DFT results

* orthorhombic SnGeSi2O8 in Pmmm, +1.5% uniaxial strain along [010], other dimensions held: PBEsol directional harmonic mean hole mass ⟨1/m_h*⟩⁻¹ 1.354 m0, energy relative to the unstrained structure 3.118 meV/atom, uniaxial stress (tension positive) 7.488 GPa
* hexagonal SiGe in P-6m2, +2% uniaxial strain along [11-20], other dimensions held: GFN1-xTB (tight binding) softest optical mode frequency at q = 0 (negative if unstable) 63.96 cm-1